Calculated properties

With PET-MAD-S 1.6 (machine-learned potential), we obtain for Ga3Al4PAs6 in Cm (+1% biaxial strain in the (100) plane) a V/N of 22.8 Å³/atom. Calculations on BaTi2HfO6 in P4/mmm with MACE-MPA-0 (machine-learned potential) yield a V/N of 12.2 Å³/atom.